Computed values

When monoclinic GeSn (space group Cm, No. 8) (under biaxial strain of +1% in the (001) plane) is calculated with LDA, the calculated band gap is 0.00 eV.
We ran PBEsol on tetragonal Ruddlesden-Popper Hf2O7Sr3 (at 1.5 GPa) and found that its reciprocal of the direction-averaged inverse hole effective mass is 1.342 m_0.